{"formula": "ordered Mo0.5W0.5S2", "case": "nanosheet", "xc": "Stillinger-Weber (force field)", "remark": "doubtful: the cell and its end members may not have kept one structure", "E_mix (reference: MoS2 and WS2 sheets of the same type) [meV atom⁻¹]": 0.066}